Calculations on Cu3Si2 (R-3m, no. 166) with r2SCAN yield an electronic density of states near the Fermi level (within about 0.2 eV) of 0.239 states/eV per atom. Calculations on neutral Sn_Pd (site 2 of 3) in Ca2Pd4Ga3Sn (P-4m2, no. 115) (30-atom cell, from the pure elements) with r²SCAN+SOC (remark: doubtful: it includes the strain energy of another functional's geometry) yield a defect formation energy of 1.28 eV. Calculations on substitutional vanadium on the Hf site in Hf2IrNi3Si4 (P-4m2, no. 115) (1 in 8) with HSEsol yield an electronic density of states near the Fermi level (within about 0.4 eV) of 0.235 states/eV per atom, a spin polarization near the Fermi level of 5.20 %, a total spin moment per cell of 1.795 Bohr magnetons and a largest single-site spin moment (m_max) of 2.272 Bohr magnetons. Calculations on a sheet of Sn2S3Se (C2/m, no. 12) (2 layers) with LDA yield an ionization potential (IP) of 6.30 eV. With PET-OMAD-S (machine-learned potential), we obtain for CuGa2Te4 (I-42m, no. 121) a polycrystalline shear modulus in the Voigt-Reuss-Hill approximation of 15.19 GPa, a modulus of elasticity (Hill average) of 39.88 GPa, an elastic modulus C11 of 52.61 GPa, an elastic modulus C12 of 30.56 GPa, an elastic modulus C13 of 28.17 GPa and an elastic modulus C33 of 42.55 GPa. Calculations on neutral Ti_i in Ti3VC3 (Cmcm, no. 63) (28-atom cell, from the pure elements) with optB88-vdW (remark: doubtful: it includes the strain energy of another functional's geometry) yield a defect formation energy of 2.30 eV. Calculations on Nb2V5Mo5 (C2/m, no. 12) with r2SCAN yield an electronic density of states near the Fermi level (within about 0.4 eV) of 0.889 states/eV per atom. Calculations on a sheet of WReSSe3 (Pmn21, no. 31) (2 layers) with HSE03+SOC (remark: doubtful: the cells may differ in a second way, such as a distortion that only some of them made, so their differences needn't come from the stated change) yield a work function of 4.37 eV.